DFT results

CuPt-ordered GaP0.5As0.5 (uniaxial [11-20] strain of +1%) was studied in GGA-PBE, where its lattice constant c equals 19.46 Å, its D_calc equals 4.554 g/cm³, its avg. NN distance r_NN equals 2.412 Å, its shortest P–X distance (X in the first shell) equals 2.387 Å and its maximum distance from P to its first-shell neighbors equals 2.428 Å.